Simulation summary

formula; space group; system; method; remark; density of states within about 0.4 eV of the Fermi level [states/eV per atom]
Nb2CN; Pmm2; -; DFT-r2SCAN; -; 0.508
MgHfB4; Pmmm, #47; substitutional Cd on the Mg site (Cd_Mg), 1/4 substitution; r2SCAN+rVV10; -; 0.188
CsCl-type ruthenium monosilicide; -; -; r2SCAN+rVV10; -; 0.128
GeSn7; P-43m; -; DFT-r2SCAN; -; 0.086
purple plague (AuAl2); Fm-3m; -; DFT (LDA); doubtful; 0.339
Ti3Sb; Pm-3n; P substituting for Sb, 25% P; DFT-PBE; -; 1.266
SnSi7; P3m1, #156; neutral Si vacancy defect (Vac_Si) (site 7 of 7), 32 atoms/cell; DFT-PBEsol; -; 0.189
Si3C2Ge; Pmm2, #25; neutral C vacancy defect (Vac_C) (site 2 of 3), 24 atoms/cell; DFT (LDA); -; 0.196